SOGGA gives tetragonal AgAu₅Sn₂ in I4/mmm, no. 139 a volume of 18.1 Å³/atom. PBEsol gives rhombohedral CsCa₂InCl₆ in R3, no. 146 a volume of 30.0 Å³/atom. PBEsol gives trigonal SrLaCu₂Sb₂ in P-3m1, no. 164 a volume of 24.6 Å³/atom. PBEsol predicts that rhombohedral Ga₄AlP₅ in R3m, no. 160 has a volume of 20.2 Å³/atom. HSE06 gives tetragonal Ca₂AgAu₄Sb₃ in P-4m2, no. 115 a volume of 23.9 Å³/atom. r²SCAN gives orthorhombic ZrGaAl in Pmma, no. 51 a volume of 17.9 Å³/atom. LDA predicts that monoclinic K₃In₂I₅ in C2/m, no. 12 has a volume of 39.4 Å³/atom. r²SCAN predicts that tetragonal In₄As₂PSb in I-4, no. 82 (+1% (001) biaxial strain) has a volume of 29.6 Å³/atom. optB88-vdW gives LaGaSe2 in P21 (at 2 GPa) a volume of 25.0 Å³/atom. PET-MAD-S 1.6+D3(BJ) (machine-learned potential) gives orthorhombic Y₂ScInN₄ in Cmmm, no. 65 (at 4 GPa) a volume of 13.0 Å³/atom. r2SCAN+D3(BJ) predicts that cubic RbCsHgTe in F-43m, no. 216 has a volume of 41.6 Å³/atom. SCAN+rVV10 gives tetragonal RbCsMgBrCl₃ in I4mm, no. 107 a volume of 30.4 Å³/atom. BEEF-vdW predicts that rhombohedral Hf₃Mo₂WN₆ in R32, no. 155 has a volume of 12.8 Å³/atom. r²SCAN gives Fe2AlGe in P4/mmm a volume of 11.4 Å³/atom. PET-MAD-S 1.6 (machine-learned potential) predicts that hexagonal SrHgSn in P6₃mc, no. 186 has a volume of 29.2 Å³/atom. SevenNet-l3i5 (machine-learned potential) gives hexagonal Zn₄Pd₂GaAl in P-6m2, no. 187 a volume of 15.8 Å³/atom. LDA predicts that tetragonal ScZrSi₂Bi₂ in P4mm, no. 99 has a volume of 20.8 Å³/atom. PBEsol predicts that cubic Ti₃Rh in Pm-3n, no. 223 has a volume of 15.2 Å³/atom. AM05 predicts that rhombohedral CsAcTeSe in R3m, no. 160 has a volume of 41.7 Å³/atom. rVV10 gives triclinic TeICl in P1, no. 1 a volume of 35.2 Å³/atom. HSEsol gives tetragonal Ca₂CdZn₂Te₅ in I-4m2, no. 119 a volume of 34.6 Å³/atom. r²SCAN gives tetragonal Sc₂Pd₄ZnGa in P4/mmm, no. 123 a volume of 15.8 Å³/atom. MACE-MPA-0 (machine-learned potential) gives tetragonal HfZrGe₂As₂ in P4mm, no. 99 a volume of 18.5 Å³/atom. GAM gives orthorhombic Sr₄InGa₅Si₂ in Imm2, no. 44 a volume of 27.1 Å³/atom.